cubic hafnium sulfide HfS [#216]; DFT-PBEsol; volume: 22.1 Å³/atom
ZnPSe2S [P-1]; MACE-MPA-0+D3(BJ) (machine-learned potential); volume: 21.6 Å³/atom
tetragonal intermetallic Ti2ZrNi [#123]; PET-OMat-S (machine-learned potential); volume: 16.7 Å³/atom
cubic lithium copper telluride LiCuTe [#216]; DFT-PBEsol; volume: 19.4 Å³/atom
tetragonal potassium magnesium tin telluride K2MgSnTe4 [#121]; PET-OMAD-S (machine-learned potential); volume: 32.8 Å³/atom
monoclinic barium copper gold fluoride BaCuAuF6 [#5]; r2SCAN+D3(BJ); volume: 15.5 Å³/atom
cubic gold tin antimonide AuSnSb [#198]; DFT-r2SCAN; volume: 24.9 Å³/atom
In3Al2As3P2 [R3m]; DFT-r2SCAN; volume: 25.1 Å³/atom
tetragonal aluminum gallium germanide AlGa2Ge [#123]; DFT-PBEsol; volume: 17.5 Å³/atom
tetragonal intermetallic WPtAg [#129], +2.4% biaxial strain in the (001) plane; DFT-PBEsol; volume: 16.0 Å³/atom
hexagonal ordered Si0.5Sn0.5 [#186]; GFN1-xTB (tight binding); volume: 27.5 Å³/atom
orthorhombic AgC4N3 [#46]; r2SCAN+D3(BJ); volume: 15.0 Å³/atom